Formula	Space group	Case	Theory	Remark	Result
Ca3MgPd8	P1	neutral Ca vacancy (next to 4 Ca and 12 Pd), 36-atom cell	r2SCAN	-	avg. 1NN radial relaxation around the defect (+ outward, − inward) -0.062 Å; largest displacement magnitude among host-lattice atoms 0.477 Å
Ca6TaO8	I4/mmm	substitutional N impurity at the O site (6-fold site), 1 out of 16	HSE06	-	substitution energy 2.44 eV
Sc4Co2Cu	R-3m	(0001)-oriented surface, 21.1 Å thick layer	r2SCAN	-	density of electronic states g(E) within roughly 0.2 eV on either side of the Fermi level 0.709 states/eV per atom
Ta3C2N	Ama2	-	rVV10	doubtful: it includes the strain energy of another functional's geometry	energy relative to the composition-weighted average of TaN and TaC in their P-62m forms -40.42 meV per atom
GdRuSi	P4/nmm	(100)-oriented surface, 4.2 Å thick layer	PBEsol+DMFT	-	max. long-lived d moment (PM state) 0.132 Bohr magnetons; maximum equal-time d-shell moment 1.451 Bohr magnetons; m*/m_band 1.086
InGa5P4As2	Pm	-	r2SCAN	-	computed width of the largest electronic gap close to EF 1.260 eV; computed energy gap between occupied and unoccupied states 1.260 eV
KSrBrI2	Cmcm	-	HSE06	-	computed width of the largest electronic gap close to EF 4.684 eV; computed energy gap between occupied and unoccupied states 4.684 eV
TiAu2	I4/mmm	(101) surface, 15.8 Å film	r2SCAN	-	specific surface energy 1.94 J m⁻²
Ni5GeS2	I4/mmm	-	LDA	doubtful: it includes the strain energy of another functional's geometry	E_form -0.47 eV/atom
FeRu3P4	C2	-	r2SCAN	-	compression modulus 201 GPa
In5GaP5Sb	Pmm2	neutral In vacancy (site 5 of 5), 24-atom cell, from the pure elements	PET-OMat-S (machine-learned potential)	-	E_form 3.88 eV
ZrNi2Ga	-	slab cut parallel to the (110) plane, ~8 Å thick, outermost Ga replaced by Al	r2SCAN	-	density of electronic states g(E) within roughly 0.2 eV on either side of the Fermi level 0.531 states/eV per atom